Task: estimate the rev-vdW-DF2 result for the transition state of fluorine in-diffusion at the silicon-terminated ZrSi2(021) surface (axes c < a < b, the most weakly bound atom of an adsorbed layer of 4.9 F atoms/nm² (3 per cell), with the others left on the surface, between its most stable site on the surface and that up to 2.58 Å deep) (remark: the saddle leads to a state with another adatom moved).
Answer: height of F above the clean surface's top atoms -1.92 Å, distance from F to the nearest Si 1.73 Å, distance from F to the nearest Zr 2.17 Å, distance from F to the nearest other F of the layer 3.70 Å and Bader charge of F -0.96 e

Task: estimate the rev-vdW-DF2 result for interstitial F in the subsurface of Si-terminated Mo3Si(110) (F coverage 4.4 atoms/nm² (3 per cell), most weakly bound atom at its most stable subsurface site within 2.15 Å of the surface, the rest staying adsorbed).
Answer: height of F above the clean surface's top atoms -2.62 Å, distance from F to the nearest Si 1.84 Å, distance from F to the nearest Mo 2.11 Å, distance from F to the nearest other F of the layer 5.61 Å and Bader charge of F -0.92 e

Task: estimate the rev-vdW-DF2 result for the transition state of fluorine in-diffusion at the Al–Ru-terminated RuAl(110) surface (most weakly bound F adatom at a coverage of 5.3 atoms/nm² (4 per cell), the rest remaining adsorbed, between its most stable surface site and its most stable subsurface site within 2.15 Å of the surface).
Answer: height of F above the clean surface's top atoms -1.21 Å, distance from F to the nearest Al 1.84 Å, distance from F to the nearest Ru 2.18 Å, distance from F to the nearest other F of the layer 4.88 Å and Bader charge of F -0.95 e

Task: estimate the rev-vdW-DF2 result for the inward-diffusion transition state of F at the stepped Rh(211) surface (between the most stable adsorbed and absorbed (≤ 2.15 Å deep) states of F, at 1.4 atoms/nm²) (remark: the saddle leads to a state with a displaced host atom).
Answer: height of F above the clean surface's top atoms -1.89 Å, distance from F to the nearest Rh 2.04 Å and Bader charge of F -0.64 e

Task: estimate the rev-vdW-DF2 result for the transition state for diffusion of F into the Mo/Si-terminated tetragonal MoSi2(110) surface (the most weakly bound atom of an adsorbed layer of 5.6 F atoms/nm² (3 per cell), with the others left on the surface, between its most stable site on the surface and that 2.15 to 4.3 Å deep) (remark: the saddle leads to a state with a displaced host atom).
Answer: height of F above the clean surface's top atoms -2.74 Å, distance from F to the nearest Mo 2.13 Å, distance from F to the nearest Si 2.36 Å, distance from F to the nearest other F of the layer 5.88 Å and Bader charge of F -0.77 e

Task: estimate the rev-vdW-DF2 result for Pd(111) with subsurface interstitial F (1.7 F nm⁻², minimum-energy site for 2.15 Å ≤ depth ≤ 4.3 Å) (remark: a host atom moved far off its site).
Answer: height of F above the clean surface's top atoms -2.76 Å, distance from F to the nearest Pd 2.06 Å and Bader charge of F -0.64 e